DFT results

formula & symmetry & functional & result \\
\hline
V$_2$Li$_6$O$_7$ & P-1 & r2SCAN+U & d$_{NN}$(V–O) 1.77 Å; d$_{NN}$(Li–O) 1.93 Å \\
ScZr3Rh4 & Pmmm & r2SCAN meta-GGA & d$_{NN}$(Zr–Rh) 2.81 Å; d$_{NN}$(Sc–Rh) 2.83 Å \\
NbScSi & P4/nmm & r2SCAN meta-GGA & d$_{NN}$(Nb–Si) 2.72 Å; d$_{NN}$(Sc–Si) 2.84 Å \\
monoclinic Na$_4$P$_4$O$_{12}$·4H$_2$O & - & r2SCAN meta-GGA & d$_{NN}$(H–O) 0.97 Å; d$_{NN}$(P–O) 1.48 Å; d$_{NN}$(Na–O) 2.29 Å \\
Ba6Pd2PtAu & R3 & r2SCAN meta-GGA & d$_{NN}$(Ba–Pt) 3.14 Å; d$_{NN}$(Ba–Pd) 3.20 Å; d$_{NN}$(Ba–Au) 3.31 Å \\
CsSm2CuS4 & Cmcm & r2SCAN+rVV10 & d$_{NN}$(Cu–S) 2.33 Å; d$_{NN}$(Sm–S) 2.74 Å; d$_{NN}$(Cs–S) 3.33 Å \\
SrFePdAs2 & I-4m2 & r2SCAN meta-GGA & d$_{NN}$(Fe–As) 2.47 Å; d$_{NN}$(Pd–As) 2.47 Å; d$_{NN}$(Sr–As) 3.35 Å \\
PtLa$_3$Si$_3$ & Imm2 & r2SCAN meta-GGA & d$_{NN}$(Pt–Si) 2.38 Å; smallest silicon–silicon separation d$_{min}$ 2.51 Å; d$_{NN}$(La–Pt) 3.13 Å; d$_{NN}$(La–Si) 3.15 Å \\
C$_8$H$_7$F$_3$O$_6$PbS & P-1 & r2SCAN+rVV10 & d$_{NN}$(H–O) 0.97 Å; d$_{NN}$(H–C) 1.08 Å; d$_{NN}$(C–O) 1.29 Å; d$_{NN}$(C–F) 1.33 Å; d$_{NN}$(O–S) 1.44 Å; d$_{NN}$(Pb–O) 2.33 Å \\
Ir$_3$Mg$_2$Si & R-3m & r2SCAN meta-GGA & d$_{NN}$(Ir–Si) 2.43 Å; smallest magnesium–magnesium separation d$_{min}$ 2.80 Å \\
Au$_2$Ba & P6/mmm & r2SCAN meta-GGA & smallest gold–gold separation d$_{min}$ 2.79 Å; d$_{NN}$(Ba–Au) 3.49 Å \\
Ag$_2$PS$_3$ & P2$_1$/c & r2SCAN meta-GGA & d$_{NN}$(P–S) 2.02 Å; d$_{NN}$(Ag–S) 2.48 Å \\